Computed values

According to HSE06, cesium strontium iodide (CsSrI3) [Pnma] has a theoretical band gap of 4.77 eV.

At the r²SCAN level, zinc monoxide (ZnO) [Cmmm] shows a ΔH_f of -1.49 eV atom⁻¹. Measurements on ZnO (zincite, P63mc) find a formation enthalpy of -348.3 kJ/mol (298 K).

At the HSE06 level, Mn1 O5 Si1 Y1 [C2/c] shows a theoretical band gap of 3.54 eV.

According to r²SCAN+rVV10, La2MgPtSe5 [P21] has a ΔH_f of -1.68 eV atom⁻¹.

According to r²SCAN, Ca1 Mn1 O2 [Amm2] has a ρ_calc of 4.29 g cm⁻³ and a cohesive energy (E_coh) of 5.25 eV atom⁻¹.

According to r²SCAN, Ir2 O5 Sr1 [P42/mnm] (remark: the magnetic order is undecided) has a net spin moment of 0.20 μB per atom.

At the vdW-DF-cx level, Ge1 Re1 S3 [P21/c] shows a V/N of 18.8 Å³/atom.

According to r²SCAN+DMFT at 600 K, Al1 Ni18 O38 [P-3] (double counting: following, bands: r2scan, kelvin: 600) has a minimum of the magnetic-ion character at the VBM and at the CBM (DMFT, 0 if gapless or if the gap is set by a wide band) of 0.00 %.

According to r²SCAN, Cr5Si3 [I4/mcm] has a K_0 of 139 GPa.

At the r²SCAN+rVV10 level, BiPd2ZrS6 [P2/m] shows a net spin moment of 0.02 μB per atom.

At the r²SCAN level, wurtzite lithium bromide [P63mc] shows a shear modulus of 7 GPa and a Young's modulus (Y) of 19 GPa. Experimentally, LiBr (NaCl structure, Fm-3m) has a Young's modulus of 37.67 GPa (polycrystal, 298 K, Voigt-Reuss-Hill average of single-crystal constants, from single-crystal elastic constants). Experimentally, LiBr (rock salt, Fm-3m) has a shear modulus of 15.06 GPa (295 K, Hill average of single-crystal elastic constants, ultrasonic pulse).

According to PBEsol, the (211) surface of Hf3Ni8Zn5 [Pm-3m] (no spin) has a surface energy per unit area of 2.09 J m⁻².

According to r²SCAN+U, Mo2 O6 Sn1 Zn1 [R3] has a K_0 of 170 GPa.

At the r²SCAN+rVV10 level, the (111) surface of Ag2 As1 Bi1 Sr2 [Pmmn] shows a surface energy per unit area of 0.77 J m⁻².

According to r²SCAN+U, Cr2 Cs1 O6 Os1 [Cmcm] has a V/N of 16.4 Å³/atom.

At the the Wannier-Mott model (on r²SCAN's masses and permittivity) level, Bi2 Cs3 Cu1 S5 [R3m] (remark: by the Wannier-Mott model) shows a theoretical electron–hole binding energy counted in the optical gap E_opt of 0.06 eV.

At the r²SCAN level, Ge1 Mo9 [P21/c] shows a V/N of 15.5 Å³/atom.

At the r²SCAN level, SrCu3SbO5 [P21] shows a net spin moment of 0.00 μB per atom.

According to RPBE, Cd1 Fr4 Po4 Sr1 [I222] (compare: mixture) has a volume calculated with the RPBE functional of 60.24 Å³/atom and a RPBE enthalpy of formation ΔH_f at 0 K of -0.904 eV atom⁻¹.

At the PET-MAD, harmonic, on a structure that the potential relaxed and DFT didn't level, Br3 Mg2 P1 Sn1 [P-3m1] shows a lowest zone-center optical phonon frequency (MLIP, imaginary shown as negative) of 9 cm^-1, a ML-potential frequency of the top Gamma-point phonon excluding the LO shift of 341 cm^-1, a lowest phonon frequency at cell-doubling wavevectors from a machine-learning potential (negative if imaginary) of 5 cm^-1, a most negative phonon frequency (MLIP, 0 if no imaginary modes) of 0 cm^-1, a highest phonon wavenumber calculated with a machine-learning force field of 341 cm^-1 and a mean phonon frequency ⟨ω⟩ (MLIP) of 151 cm^-1.

At the r²SCAN level, C1 Cr1 Hf1 Ti1 [P4mm] shows a largest local moment of 2.55 μ_B, a saturation magnetisation μ_0M_s of 0.11 T, an unsigned degree of spin polarisation at E_F of 76 % and an E(lowest non-FM order) − E(FM) of -107 meV per magnetic atom.

According to spin-polarised G0W0@HSE06, Cu1 Ga1 Mg1 Mn1 O4 [I-4] (start: HSE06) has a separation between the conduction band edge and the lowest unoccupied d level in G₀W₀ starting from HSE06 of 3.69 eV.

According to r²SCAN+U, Hf1 Mg2 O6 V2 [Pnma] has a net spin moment of 0.00 μB per atom.

According to PBEsol, the (100) surface of Cu2Sb-type manganese aluminum germanide [P4/nmm] has a surface energy per unit area of 1.65 J m⁻².

According to r²SCAN, boron subarsenide (B6As) [Cmcm] has a shear modulus of 181 GPa and a Young's modulus (Y) of 413 GPa.

At the r²SCAN level, C1 Mn1 Mo3 [P4/nmm] shows a shear modulus of 104 GPa and a Young's modulus (Y) of 266 GPa.

At the r²SCAN+rVV10 level, As2 Mn2 Sr2 Te5 Zn4 [I-4m2] shows a ρ_calc of 5.56 g cm⁻³, an energy above the convex hull of competing phases of 71 meV/atom and a cohesive energy (E_coh) of 3.22 eV atom⁻¹.

At the r²SCAN level, In1 Mo1 N2 [P42/mmc] shows a V/N of 16.2 Å³/atom.

According to r²SCAN, Cr2 In1 Ni1 [F-43m] has a largest local moment of 3.37 μ_B, a saturation magnetisation μ_0M_s of 0.16 T, an unsigned degree of spin polarisation at E_F of 0.00 % and an E(lowest non-FM order) − E(FM) of -214 meV per magnetic atom.

At the r²SCAN level, V3Cr3Ge2 [R3m] shows a V/N of 13.4 Å³/atom.

At the r²SCANh level, Ni1 Si1 Zr1 [F-43m] shows a theoretical band gap of 1.27 eV.

At the r²SCAN level, Ga2 Sn2 Ti1 [Amm2] shows a ΔH_f of -0.20 eV atom⁻¹.